DFT results

DFT-r2SCAN gives tetragonal Ru3 Ta1 (space group I4/mmm, No. 139) a mass per unit volume of 13.75 g/cc, a mean distance to the closest neighbouring atom of 2.735 angstrom, an a of 3.868 angstrom, a lattice constant c of 7.817 angstrom and a mean Ru-site bond distance (CN = 12) of 2.744 angstrom.